Computed values

transition-state theory on optB88-vdW//r2SCAN+rVV10 run on bare W(110), reaction C6H5* + H2O → C6H6 + OH* at a full inhibitor layer of C6H6 (bound by C6H6 → C6H5* + ½ H2; 2.7 per nm²), 1.48 nm² cell, gas at 10 Pa (remark: r2SCAN+rVV10 missed its lab check on layers' densities and losses; includes a rearrangement of the surface; the loss may only thin the layer) finished: log10 of the site-normalized net reaction rate in s⁻¹ at 150 °C, with competing channels neglected = 2.5, log10 of the site-normalized net reaction rate in s⁻¹ at 250 °C, with competing channels neglected = 2.1, log10 of the site-normalized net reaction rate in s⁻¹ at 350 °C, with competing channels neglected = 1.9, log10 of the site-normalized net reaction rate in s⁻¹ at 450 °C, with competing channels neglected = 1.7
transition-state theory on r2SCAN+rVV10 run on clean a-HfO₂ surface, tricarbonyl(trimethylenemethane)ruthenium adsorbed, surface cell area 1.19 nm² (remark: one patch of a glass that a learned potential made; the adsorbed molecule has a nearly broken bond) finished: k_B T² d ln k_des/dT for molecular desorption at 250 °C = 1.19 eV, log10 A (s⁻¹), molecular desorption, 250 °C = 18.6, log10 k_des (k_des in s⁻¹) for desorption of the intact molecule at 150 °C = 4.4, log10 k_des (k_des in s⁻¹) for desorption of the intact molecule at 250 °C = 7.1, log10 k_des (k_des in s⁻¹) for desorption of the intact molecule at 350 °C = 8.9, log10 k_des (k_des in s⁻¹) for desorption of the intact molecule at 450 °C = 10.2
r2SCAN+rVV10 run on amorphous SiO₂ surface bearing 4.1 OH groups per nm², reaction [C2H3O2]* + Mo(MeCp)(CO)2(NO) → [C2H3O2]Mo(MeCp)(CO)(NO)* + CO (Mo(MeCp)(CO)2(NO) = dicarbonyl(methylcyclopentadienyl)(nitrosyl)molybdenum) at a full inhibitor layer of acetic acid (bound by AcOH + OH* → C2H3O2* + H2O; 3.4 per nm²), less one molecule per cell,, surface cell area 1.45 nm² (remark: not checked against measurements; from a constrained structure, not a true saddle; one patch of a glass that a learned potential made; the slab has a lower form) finished: apparent barrier (transition state vs. separated reactants) = 0.86 eV, activation barrier relative to the adsorbed state = 1.64 eV
transition-state theory on r2SCAN+rVV10 run on bare copper(111), reaction [C6H8]H* + RuO4 → [C6H8]ORuO2(OH)* at a full inhibitor layer of 1-hexyne (bound by BuCCH → C6H9* + ½ H2; 6.1 per nm²), 1.48 nm² periodic slab, gas held at 10 Pa (remark: not checked against measurements; an unconfirmed saddle; each molecule is taken to wait as the bound ion; the adsorbed precursor is ionized, so this holds only at about one per cell; with estimated vibrations) finished: log10 of the site-normalized net reaction rate in s⁻¹ at 250 °C, with competing channels neglected = -1.8, log10 of the site-normalized net reaction rate in s⁻¹ at 350 °C, with competing channels neglected = -1.7
rev-vdW-DF2//r2SCAN+rVV10 run on bare ruthenium(0001), reaction C8H17S* + H2 → OctSH + H* at a full inhibitor layer of 1-octanethiol (bound by OctSH → C8H17S* + ½ H2; 5.7 per nm²), surface cell area 1.57 nm² (remark: r2SCAN+rVV10 missed its lab check on layers' densities and losses) finished: reaction energy with the products still adsorbed, referenced to the separated reactants = 0.64 eV, energy of the separated products relative to the separated reactants = 2.68 eV, product desorption energy = 2.04 eV
transition-state theory on rev-vdW-DF2//r2SCAN+rVV10 run on TiN(100) (clean surface), reaction Y(MeCp)3 → C18H20Y* + H* (by C-H scission, on the surface's metal atoms; Y(MeCp)3 = tris(methylcyclopentadienyl)yttrium), 1.16 nm² periodic slab, gas held at 10 Pa (remark: this method missed its lab check on sticking probabilities) finished: Arrhenius activation energy of the reaction from the adsorbed state at 250 °C = 1.00 eV, lg(k/s⁻¹) for the reaction starting from the adsorbed state, 250 °C = 3.4, log10(k_−1/s⁻¹) for the reverse step at 250 °C = 3.5, log10 γ (γ = reaction probability per collision) at 250 °C = -6.5
HSE06-D3(BJ)//r2SCAN+rVV10 run on amorphous Si₃N₄ surface with 4.3 NH₂ nm⁻² and 4.3 NH nm⁻², reaction [C8H17O3P]H* + Hf(NMe2)4 → [C8H17O3P]Hf(NMe2)3* + HNMe2 (Hf(NMe2)4 = tetrakis(dimethylamido)hafnium) at a full inhibitor layer of octylphosphonic acid (bound by OctPO3H2 + NH2* → PC8H18O3* + NH3; 4.3 per nm²), less one molecule per cell,, surface cell area 1.16 nm² (remark: not checked against measurements; from a constrained structure, not a true saddle; its edge-sharing tetrahedra may be unusually reactive; one patch of a glass that a learned potential made; the reference layer relaxed to a lower form; the slab has a lower form) finished: apparent barrier (transition state vs. separated reactants) = 0.76 eV, activation barrier relative to the adsorbed state = 1.43 eV